Compound, Space group, Case, Functional, Remark, Initial-state Y 3d binding-energy shift from the perfect crystal (one atom 2.6 Å from the defect's centre) [eV], Initial-state Y 3d binding-energy shift from the perfect crystal (one atom 2.7 Å from the defect's centre) [eV], Initial-state Y 3d binding-energy shift from the perfect crystal (one atom 3.0 Å from the defect's centre) [eV], Initial-state Y 3d binding-energy shift from the perfect crystal (one atom 3.6 Å from the defect's centre) [eV], Initial-state Y 3d binding-energy shift from the perfect crystal (one atom 3.9 Å from the defect's centre) [eV], Initial-state Y 3d binding-energy shift from the perfect crystal (one atom 4.6 Å from the defect's centre) [eV]
cubic yttrium sesquioxide, "Ia-3, No. 206", "Ge dopant on an Y site next to a N dopant on an O site, net charge -2, on the yttrium lattice site with 6 Y–O bonds of 2.28 Å", r²SCAN, "such values missed their lab check, which had only other elements", -0.69, -0.78, -0.56, -0.56, -0.69, -0.77